Simulation summary

Formula	Case	Functional	Remark	Result
α-cristobalite SiO2(101) slab with 4.9 single Si–OH groups per square nanometer of surface	reaction O-AlMe2* + iPrOH → O-AlMe(OiPr)* + CH4 (co-reactant's ligand exchange; following O-H* + AlMe3 → O-AlMe2* + CH4; the grafted Al is bonded to one O and one OH of the surface), 1.63 nm² surface cell	HSE06-D3(BJ)//r2SCAN+rVV10	-	calculated gap of the thin slab with its surface states (before the step) 5.93 eV; highest occupied level of the slab (before the step, relative to vacuum) -7.30 eV; lowest unoccupied level of the slab (before the step, relative to vacuum) -1.37 eV; calculated gap of the thin slab with its surface states (at the transition state) 6.53 eV; calculated gap of the thin slab with its surface states (after the step, with any gaseous product gone) 7.22 eV; highest occupied level of the slab (after the step, with any gaseous product gone, relative to vacuum) -8.26 eV
Cl/NH-terminated β-Si3N4(0001) (6.0 Cl/nm², 6.0 NH/nm²)	etch step (*N)2(*NH)SiCl + HF(g) + H2O(g) → (*N)2(*NH)SiF + HCl(g) + H2O(g) (HF replacing Cl, with H2O as the proton's relay), 1.50 nm² supercell	r2SCAN+rVV10	one edge is a state of the slab's back	calculated gap of the thin slab with its surface states (before the step) 4.57 eV; calculated gap of the thin slab with its surface states (at the transition state) 4.22 eV; calculated gap of the thin slab with its surface states (after the step, with any gaseous product gone) 4.59 eV